TASK run on C22H14N2 (P2_1/c), under 4 GPa pressure finished: computed bandgap energy = 2.40 eV
HSE06 run on YGaI2Cl2 (P-1) finished: computed bandgap energy = 2.49 eV
r²SCAN run on Mo2Si (P-31m) finished: DOS near EF (about ±0.2 eV) = 0.425 states/eV per atom
GGA-PBEsol run on TaRh (Pmma) finished: DOS near EF (about ±0.2 eV) = 0.958 states/eV per atom, mean Fermi velocity ⟨vF⟩ = 4.134 10⁵ m/s